DFT results

Within DFT-r2SCAN, the D022 Ni₃Nb (001) surface (no spin) is found to have a γ_surf of 2.61 J/m^2.

The (113) surface of TaW2 in Fmmm was studied in DFT-r2SCAN, where its γ_surf equals 3.26 J/m^2.